monoclinic Si4O7 (C2/c) by r2SCAN meta-GGA → net magnetization 0.0 μ_B/atom